Within DFT-HSE06, Mg4MnO5(201) surface (C2/m, no. 12) (half a layer of Mn termination above O, from the bulk band edges) is found to have an electron affinity of 0.0 eV.